Simulation summary

crystal & symmetry & system & theory & remark & surface energy σ [J m⁻²] \\
\hline
Mn₅Si & P6̄2m, hexagonal & (101̄0)-oriented surface, 3.7 Å thick & PBEsol & doubtful & 3.02 \\
Zn₂OS & I4̄2d, tetragonal & (110)-oriented surface, 5.2 Å thick & HSE06 & - & 0.60 \\
AlZn₄Au₅ & P4/mmm, tetragonal & (110)-oriented surface, 6.7 Å thick & HISS & doubtful: it includes the strain energy of another functional's geometry & 0.84 \\
AlNi₈ & I4/mmm, tetragonal & (001)-oriented surface, 3.5 Å thick & LDA & doubtful: it includes the strain energy of another functional's geometry & 3.15 \\
AgCs₃F₄ & Immm, orthorhombic & (100)-oriented surface, 8.1 Å thick & r2SCAN & - & 0.27 \\
ZnAg₄Ca₅ & P4/mmm, tetragonal & (110)-oriented surface, 10.3 Å thick & MACE-MPA-0 (machine-learned potential) & - & 0.53 \\
Bi₂SnAu₂ & P2₁/m, monoclinic & (010)-oriented surface, 6.5 Å thick & SevenNet-l3i5 (machine-learned potential) & - & 0.26 \\
CaSr₅O₆ & C2/m, monoclinic & (010)-oriented surface, 16.1 Å thick & rigid-ion Morse (force field) & - & 1.08 \\
Rh₃Ta & P6₃/mmc, hexagonal & (0001)-oriented surface, 6.6 Å thick & PET-OMat-S (machine-learned potential) & - & 2.23 \\
ZnFe₄Hf₅ & P4/mmm, tetragonal & (110)-oriented surface, 8.8 Å thick & r2SCAN & - & 2.34 \\
BiAgBa & P6̄m2, hexagonal & (112̄0)-oriented surface, 7.3 Å thick & r2SCAN+SOC & doubtful: it includes the strain energy of another functional's geometry & 0.64 \\
Hg₃Se₂Te & Cc, monoclinic & (010)-oriented surface, 13.3 Å thick & HSE06 & doubtful: it includes the strain energy of another functional's geometry & 0.12 \\
Ag₇Au₄Sb & C2/m, monoclinic & (100)-oriented surface, 13.0 Å thick & HSE06 & doubtful: it includes the strain energy of another functional's geometry & 0.89 \\
NaRbO & P4/nmm, tetragonal & (100)-oriented surface, 8.1 Å thick & WC & doubtful: it includes the strain energy of another functional's geometry & 0.26 \\
FeB₂ & P6₃/mmc, hexagonal & (101̄0)-oriented surface, 4.8 Å thick & r2SCAN & - & 2.28 \\
Cd₃SSeTe & P6₃mc, hexagonal & (101̄0)-oriented surface, 11.3 Å thick & PBEsol & - & 0.24 \\
NbTa₂AsP₂ & Amm2, orthorhombic & (010)-oriented surface, 10.0 Å thick & r2SCAN+D3(BJ)-ATM & - & 2.94 \\
Mn2Ga5 & P4/mbm & (100) surface, 13.0 Å film & BEEF-vdW & doubtful: it includes the strain energy of another functional's geometry & 1.07 \\
Ga₅NPAs₃ & Cm, monoclinic & (010)-oriented surface, 3.8 Å thick & WC & doubtful: it includes the strain energy of another functional's geometry & 0.54 \\
AlNi₂Mo & P4/mmm, tetragonal & (110)-oriented surface, 7.6 Å thick & r2SCAN & - & 2.24 \\
Ni₃Pt₄Ta₂ & C2/m, monoclinic & (001)-oriented surface, 7.5 Å thick & HISS & doubtful: it includes the strain energy of another functional's geometry & 2.63 \\
KAuC2 & P4/mmm & (110) surface, 12.0 Å film & PET-OMAD-S (machine-learned potential) & - & 0.13 \\
NiIrScY & F4̄3m, cubic & (110)-oriented surface, 4.6 Å thick & MACE-MPA-0 (machine-learned potential) & - & 1.01 \\
AlAg₂La₈ & C2/m, monoclinic & (110)-oriented surface, 14.8 Å thick & HSE06 & doubtful: it includes the strain energy of another functional's geometry & 0.88 \\